gaseous SiH2(nPr) (name: dihydrido(propyl)silicon) was studied in PBE0-D3(BJ)//ωB97X-D3(BJ) (remark: not checked against measurements), where its vertical ionization potential equals 8.01 eV, its adiabatic ionization energy equals 6.94 eV, its electron affinity (vertical) equals 0.58 eV and its anion vertical electron detachment energy (VEDE) equals 1.58 eV.
Within PBE0-D3(BJ)//ωB97X-D3(BJ), gaseous Rh(O2CH) (name: (formato)rhodium) (remark: not checked against measurements) is found to have a vertical ionization potential of 8.73 eV, an adiabatic ionization energy of 8.34 eV and an electron affinity (vertical) of 0.97 eV.